Calculated properties

gas-phase dissociative ionization e⁻ + In(SiMe3)Cl2 → In(SiMe3)Cl + Cl⁺ + 2 e⁻ / B2GP-PLYP-D3(BJ)//ωB97X-D3(BJ) (remark: not checked against measurements) / reaction threshold energy from thermochemistry at 0 K: 16.78 eV
α-quartz SiO2 (P3221), Al on Si's site next to As on Si's site, charge +1, spin 1/2, about C1 symmetry, nucleus: O with 1 Si at 1.61 Å and 1 Al at 1.70 Å, 2.72 Å from the atom with the most spin / r2SCAN on HSE06 geometries (remark: HSE06, which gave the structure, may spread the hole too far) / CQ(¹⁷O): -2.67 MHz / Voronoi spin population of the atom: 0.139 electrons
am-InGaZnO₄, 24 In atoms, undefected host, quenched structure no. 6 / LAK on r2SCAN geometries (remark: such values missed their lab check, which had only other elements; a learned potential made the glass) / site-averaged absolute value of C_Q for ¹¹⁵In (all In sites): 189 MHz / mean absolute value of C_Q (e²qQ/h) for ¹¹⁵In in the 7 InO5 polyhedra: 210 MHz / mean absolute value of C_Q (e²qQ/h) for ¹¹⁵In in the 16 InO6 polyhedra: 174 MHz
TiO₂/ZrO₂ superlattice (rutile phase, (101) stacking), 1 and 1 cation planes in turn, stress-free, space group Pc, the ideal rutile cell's axes, single domain at 0 K and fixed strain / DFT (PBEsol) (remark: the same calculation in r2SCAN+rVV10 missed its lab check; the cell is polar, so this may be a frozen ferroelectric's response; undoped rutile TiO2 comes out much too soft) / isotropic average of the static dielectric tensor: 51.3 / out-of-plane static dielectric constant: 66.7 / static dielectric constant along a: 46.6 / static εr along b: 48.5 / εc(0): 58.7
bare monoclinic HfO2(-111), ordered monolayer of the carboxylic acid C13H23F3O2 (R-COOH → RCOO* + H*, R = 12,12,12-trifluorododecyl, H* on a surface anion), 4.58 molecules per nm², 2 per cell / rev-vdW-DF2 (remark: this kind of calculation missed its lab check; such tilts were far too large) / tail tilt ⟨θ⟩ from the surface normal: 39.5 degrees
amorphous multicomponent oxide with In, Ga and Zn cations in a mole ratio of 2:1:1, O atom (of a hydroxyl; neighbours In at 2.16 Å (which has 5 O), In at 2.22 Å (6 O); H at 0.980 Å; 0.98 Å from the defect) at interstitial H (charge +1; as a hydroxyl; nearest metals Zn at 2.5 Å, In at 2.6 Å, In at 2.7 Å, In at 2.9 Å and In at 3.2 Å) / r2SCAN ΔSCF (remark: a learned potential made the glass; without the cell's charged background, about 0.2 eV higher per unit of positive charge) / O 1s core-level binding energy shift relative to the O average in the defect-free film: 1.69 eV
Si dangling bond (backed by two Si and one O) with added OH near the interface of La-doped HfO2/SiO2 on Si(001), 0.4 Å into the silicon from its lower (001) interface with SiO₂ (interface 4) / hybrid DFT (HSE06) (remark: one site in one model; the site was built around H, so may be tight; a lower structure may be missing; not checked against measurements) / passivation reaction energy (negative if exothermic) exchanging atoms with O2 molecules and H2 molecules (Fermi level at mid-gap of Si): -4.78 eV / energy of passivation by H₂O with elimination of 1/2 H₂ (EF midway between the Si VBM and CBM, negative if exothermic): -2.16 eV
isolated system of one neutral antimony atom and one neutral iodine atom, b = 0 trajectory on the lowest electronic state found, as a function of relative translational energy / scalar-relativistic CCSD(T) (remark: not checked against measurements) / minimum approach distance at an energy of 1 eV: 2.149 Å / minimum approach distance at an energy of 3 eV: 2.049 Å / minimum approach distance at an energy of 10 eV: 1.852 Å / minimum approach distance at an energy of 30 eV: 1.599 Å / minimum approach distance at an energy of 100 eV: 1.282 Å / minimum approach distance at an energy of 300 eV: 1.014 Å